DFT results

the reaction AlH2F* → AlHF* + H* on Al/Ni-terminated NiAl(110) | harmonic transition-state theory on rev-vdW-DF2 (remark: this method missed its lab check on barriers) | log10 of the rate constant of the forward reaction in s⁻¹ at 200 °C 12.7 | log10 of the rate constant of the forward reaction in s⁻¹ at 300 °C 12.8 | log10 of the rate constant of the forward reaction in s⁻¹ at 400 °C 12.9 | 300 °C reverse rate constant per site at unit coverages, log10(k/s⁻¹) 11.0 | log10 γ at 300 °C, γ = reaction probability per gas-surface collision 0.0
reaction TaNF* + H* → TaN* + HF* on N-terminated ε-TaN(10-11) | optB88-vdW//rev-vdW-DF2 (remark: the same calculation in rev-vdW-DF2 missed its lab check; a reactant or product has no intact minimum) | E_a relative to separately adsorbed reactants 3.82 eV
amorphous In-Ga-Zn-O (In:Ga:Zn = 1:1:2), Ga atom (bonded to 4 O; to 5 O without the defect; 3.62 Å from the defect) at interstitial H (charge +1; as a hydroxyl; nearest metals Ga at 2.3 Å, Zn at 2.4 Å, Ga at 2.7 Å, Zn at 2.9 Å and Ga at 3.6 Å) | HSE06 on r2SCAN geometries (remark: such values missed their lab check; a learned potential made the glass) | ⁷¹Ga quadrupolar coupling constant C_Q -14.0 MHz
adsorbate-free Ru(0001), S atom (in F3S; bonded to 3 F, and to 2 Ru of the surface) of reacted SF4 (split into F3S (on Ru) and F (on Ru)), surface coverage 0.99 nm⁻² | r2SCAN+rVV10 (remark: other products may be lower) | shortest S–F bond length 1.63 angstrom | distance from S to its farthest bonded F neighbor 1.69 angstrom | shortest S(adsorbate)–Ru(surface) bond length 2.20 angstrom | longest adsorbate–surface S–Ru bond 2.32 angstrom | z − z(top heavy atom of the adsorbate-free surface) 1.9 angstrom
Al(CH3)Cl2* → Al(CH3)Cl* + Cl* on Al/Ir-terminated IrAl(110) | r2SCAN+rVV10//rev-vdW-DF2 (remark: this method puts whole depositions too far uphill) | surface reaction energy ΔE, each adsorbate in its own cell 0.03 eV
non-crystalline InGaZnO4 formed by cooling at 3 kelvin per picosecond, O atom (bonded to 1 Ga and 2 Zn; 2.85 Å from the defect) at an O vacancy (charge +2; the missing O was bonded to 3 In; nearest metals In at 2.2 Å, In at 2.3 Å, In at 2.4 Å, Zn at 2.8 Å and Ga at 3.4 Å) | DFT-r2SCAN (remark: such values missed their lab check; a learned potential made the glass; includes a lasting rearrangement of the glass) | oxygen-17 quadrupolar coupling C_Q 4.17 MHz | EFG asymmetry parameter η 0.27
decomposition of surface-bound CHOH to surface-bound HCO and hydrogen adatom on W(110) | harmonic transition-state theory on r2SCAN+rVV10//rev-vdW-DF2 (remark: the same calculation in rev-vdW-DF2 missed its lab check on barriers) | log10 of the rate constant of the forward reaction in s⁻¹ at 200 °C 7.2 | log10 of the rate constant of the forward reaction in s⁻¹ at 300 °C 8.3 | log10 of the rate constant of the forward reaction in s⁻¹ at 400 °C 9.0 | 300 °C reverse rate constant per site at unit coverages, log10(k/s⁻¹) -7.1
adsorbed atomic Sc on Al/Sc-terminated Al3Sc(111) (L1_2 structure), bulk-truncated surface | DFT-r2SCAN (remark: not checked against measurements) | HTST prefactor 40 THz | magnitude of the transition-state imaginary frequency ν‡ 2.2 THz
bare AlN(10-10), C atom (bonded to H and 2 C; one of 5 alike) of intact adsorbed MgCp2, coverage 1.08 per nm² | r2SCAN ΔSCF on r2SCAN+rVV10 geometries (remark: its lab check passed, but had no case like this; partly dissociated, with a bond stretched by over 18%) | BE(C 1s) relative to E_vac of the surface prior to adsorption (single-line experimental calibration) 289.50 eV
AlSb (space group F-43m), slip by 1/2[1-10] on (111), in the shuffle set, with 2×10²⁰ free holes per cm³ | HSE06 on r2SCAN geometries (remark: not checked against measurements) | unstable stacking-fault energy, relaxed only along the normal 1008 mJ/m²
Pca2_1 ZrO2:Ta with 12.5% Ta and 3.12% charge-compensating vacancies, both on the cation sublattice, zero external stress, single Zr27Ta4O64 SQS cell, concerted ferroelectric switching by O migration across the cation layers via Pbcm | DFT-r2SCAN (remark: the same calculation in r2SCAN+rVV10 missed its lab check; real films switch at far lower fields) | E_c,int from the path's maximum slope, forward direction 15.7 MV/cm | ideal coercive field from the steepest point of the switching energy profile, backward 16.5 MV/cm
amorphous In-Ga-Zn-O (In:Ga:Zn = 1:1:4), Zn atom (bonded to 4 O; 3.09 Å from the defect) at an O vacancy (charge +2; the missing O was bonded to 1 In, 1 Ga and 1 Zn; nearest metals In at 2.2 Å, Zn at 2.3 Å, Ga at 2.8 Å, Zn at 3.1 Å and Zn at 3.4 Å) | LAK on r2SCAN geometries (remark: such values missed their lab check; a learned potential made the glass; the sign means little, as η is near 1) | C_Q(⁶⁷Zn) 19.4 MHz
unimolecular decomposition of the free AlF2Cl cation to F + AlFCl⁺ | ωB97M-V//ωB97X-D3(BJ) (remark: not checked against measurements) | dissociation energy D_0 2.54 eV
an adlayer of MoCp on Mo/N-terminated β-Mo2N(001), 1.62 nm² cell | r2SCAN+rVV10//rev-vdW-DF2 (remark: not checked against measurements) | average formation energy per adsorbed species at 0.6 per square nanometre, referred to solid molybdenum and the gases CH4 and H2 5.63 eV | average formation energy per adsorbed species at 1.9 per square nanometre, referred to solid molybdenum and the gases CH4 and H2 5.34 eV | average formation energy per adsorbed species at 3.1 per square nanometre, referred to solid molybdenum and the gases CH4 and H2 5.37 eV | average formation energy per adsorbed species at 3.7 per square nanometre, referred to solid molybdenum and the gases CH4 and H2 5.45 eV | average formation energy per adsorbed species at 4.3 per square nanometre, referred to solid molybdenum and the gases CH4 and H2 5.73 eV | average formation energy per adsorbed species at 4.9 per square nanometre, referred to solid molybdenum and the gases CH4 and H2 6.08 eV
monoclinic (P21/c) ZrO2 with La on 12.5% of the cation sites and Ta on 12.5% of the cation sites, stress-free, one quasi-random Zr24La4Ta4O64 cell | DFT (LDA) (remark: not checked against measurements) | one third of the trace of the optical dielectric tensor 5.41
SiO2(101) (α-cristobalite, single SiOH: 4.9 nm⁻²), Si atom (in Cl3H2HfO3Si; bonded to O and 3 Cl) of the adsorbed product of the step Hf-O-H* + SiCl4 → Hf-O-SiCl3* + HCl (earlier: HfCl4 binds at O-H and loses Cl as HCl, then H2O replaces the grafted group's Cl with OH, releasing HCl (three times)), surface coverage 0.61 nm⁻² | r2SCAN ΔSCF on r2SCAN+rVV10 geometries (remark: not checked against measurements; the product may have lower forms) | shift in Si 2p3/2 core ionisation energy relative to silicon attached to 4 Cl in SiCl4 gas -1.28 eV | Si 2p3/2 XPS shift due to initial-state effects, relative to Si with 4 bonded Cl neighbors in SiCl4 vapor -0.72 eV | screening term in ΔE_B(Si 2p3/2) relative to Si bound to 4 Cl in SiCl4(g) -0.56 eV